DFT results

Within LDA, a neutral Ti<sub>Sn</sub> center in S4 Sn1 Ti1 (space group P-3m1, No. 164) (36-atom cell, from the pure elements) (remark: doubtful: it includes the strain energy of another functional's geometry) is found to have a defect formation energy of -2.09 eV.

A Mn<sub>In</sub> center in wurtzite InN (1 in 18) was studied in r²SCAN, where its net spin magnetic moment per cell equals 3.926 μB and its largest atomic spin magnetic moment equals 3.432 μB.

Ba2 Ga1 Sn6 (space group Fm-3m, No. 225) was studied in HSE, where its calculated bandgap equals 0.00 eV.

Within r2SCAN+rVV10, C6 Cr23 (space group Fm-3m, No. 225) is found to have a density of states N(E) averaged over approximately E<sub>F</sub> ± 0.4 eV of 0.774 states/eV per atom.

Within HSE, Br substituting for Se (site 1 of 2) in La5AlSe8 (space group I-4) (1 in 16) is found to have a substitution energy of 0.88 eV.

The (100) surface of BaPdCuSb2 (space group P4/nmm) (7.0 Å film) was studied in r²SCAN, where its surface energy γ equals 0.74 J m-2.

Within PET-OMAD-S (machine-learned potential), W4RuIr3 (space group Fmm2) is found to have a formation energy from the elements of -0.23 eV atom⁻¹.

TiMnIrZn (space group F-43m) was studied in r2SCAN+rVV10, where its V/N equals 14.2 Å³ per atom.

Within vdW-DF-cx, the (101) facet of Cu1 In1 Sn1 (space group P4<sub>2</sub>/mmc, No. 131) (3.6 Å film) is found to have a density of states N(E) averaged over approximately E<sub>F</sub> ± 0.2 eV of 0.493 states/eV per atom.

Within HSE12s, an isolated sheet of S2 Sn1 (space group R-3m, No. 166) (1 layer) is found to have an ionisation energy of 7.49 eV. Experiment gives S2 Sn1 (P-3m1) an ionisation energy of 6.44 eV (single crystal, 300 K, slight surface contamination, possible band bending, XPS).

Within GGA-PBEsol, Rb1 S2 Se1 (space group P1, No. 1) is found to have a bulk modulus of 14 GPa.

The (010) surface of Na2TlAs (space group P21/m) (11.3 Å film) was studied in HSE, where its mean NN distance equals 2.921 Å, its distance between the top and bottom atomic planes of the slab equals 9.446 Å and its smallest interatomic separation equals 2.812 Å.

Within HSE, the (110) facet of Cu1 Ga1 Y2 (space group P4/mmm, No. 123) (4.9 Å film) is found to have a density of states N(E) averaged over approximately E<sub>F</sub> ± 0.2 eV of 0.922 states/eV per atom.

A neutral O interstitial in CsMnVCl6 (space group P312) (27-atom cell, from the pure elements) was studied in GAM (remark: doubtful: it includes the strain energy of another functional's geometry), where its defect formation energy equals 2.40 eV.

Within GGA-PBEsol, Ag1 Al1 La4 (space group P4/mmm, No. 123) (remark: without LO-TO splitting) is found to have a highest phonon wavenumber at q = 0 (without LO–TO splitting) of 213 1/cm.

Bi4V2O11 (space group P-1) was studied in HSE, where its a equals 5.743 Å, its b lattice parameter equals 5.751 Å and its c-axis lattice parameter equals 8.255 Å.